{"formula": "amorphous InGaZnO4 of low density (4.75 g/cm³)", "case": "O atom (bonded to 3 In and 1 Zn; to 2 In and 1 Zn without the defect; 3.09 Å from the defect) at interstitial H (charge -1; as H on metal; nearest metals In at 1.8 Å, Ga at 2.8 Å, In at 3.1 Å, In at 3.1 Å and Zn at 3.2 Å)", "xc": "LAK on r²SCAN geometries", "remark": "such values missed their lab check; a learned potential made the glass; usually not the lowest form at this charge", "quadrupole coupling C_Q of ¹⁷O [MHz]": 2.26}